{"compound": "aqueous cleavage of the Zn-O bond of Zn(OH)(H2O)2-OIn(OH)2(H2O) (a cluster model of an oxide of In, Ga, Zn or Sn, such as IGZO or ITO) by acid hydrolysis with H3O⁺", "system": "3 further explicit waters, etchant at 1 mol/L, hydrolysis", "method": "PBE0-D3(BJ)/SMD//B3LYP-D4", "remark": "this method missed its lab check; includes the metal's uptake of water; the metal may hold too few waters; forms with a further bridge, which can be much lower, were left out", "Gibbs energy of the product complex relative to the separated reactants (25 °C) [kJ/mol]": -25.1}
{"compound": "oxygen interstitial close to the amorphous HfO2/amorphous Al2O3 interface", "system": "0.9 Å into the amorphous Al2O3 from interface 2, bonded to 2 O at charge +2, bonded to 2 Al + 2 Hf at charge -2", "method": "r²SCAN", "remark": "one site in one model; shallow levels aren't counted; the defect moves or rebonds away from this site", "stable charge with the Fermi level at the VBM of amorphous HfO2 [e]": 0.00, "stable charge with the Fermi level at the CBM of amorphous HfO2 [e]": -2}
{"compound": "amorphous oxide of In and Ga in the atomic ratio 1:2", "system": "O atom (bonded to 2 In and 1 Ga at 1.76 to 2.15 Å), defect-free, quenched sample 4", "method": "r²SCAN with semicore states", "remark": "such values missed their lab check; a learned potential made the glass", "quadrupole coupling C_Q of ¹⁷O [MHz]": 4.86}
{"compound": "3-atom Au nanocluster on bare Si-Co-Si-terminated CoSi2(111)", "system": "lowest flat-lying form", "method": "r²SCAN+rVV10", "shortest Au-Au distance within the cluster [Å]": 2.81, "shortest distance to a surface Si atom [Å]": 2.45, "net Bader charge on the cluster [e]": -1.21, "net Hirshfeld spin moment on the cluster [μB]": 0.0, "adhesion energy against the free cluster frozen in this shape (positive if bound) [eV]": 8.14}